Calculated properties

| Crystal | Space group | Case | Theory | Remark | Near-Fermi-level density of states (DOS, window half-width ≈ 0.4 eV) [states/eV per atom] |
|---|---|---|---|---|---|
| SiC (silicon carbide) | Cm, #8 | V$_\text{C}^{0}$ (next to 3 C), 30-atom cell | DFT-PBE | doubtful | 0.184 |